First-principles data

When the (110) LiCaMg2 surface (P4/mmm) (slab thickness = 7.7 Å) is calculated with DFT (PBEsol) (remark: doubtful), the D(E) averaged from about 0.2 eV below to about 0.2 eV above EF is 0.809 states/eV per atom.